Within SG4, tetragonal Hf2GeAs3 in P-4m2, No. 115 is found to have an enthalpy of formation of -0.82 eV atom⁻¹.

tetragonal Ba2Ni4Zn3Ga in P-4m2, No. 115 was studied in mBEEF, where its calculated band gap Eg equals 0.00 eV.

Within LDA, a two-dimensional structure of InSiTe3 (biaxially strained in plane by -1.5%) is found to have an EA of 4.42 eV.

MnFe2PtNi2 in P4mm was studied in r2SCAN (remark: doubtful), where its D(E) averaged from about 0.4 eV below to about 0.4 eV above EF equals 0.599 states/eV per atom and its largest atomic spin magnetic moment equals 3.715 Bohr magnetons.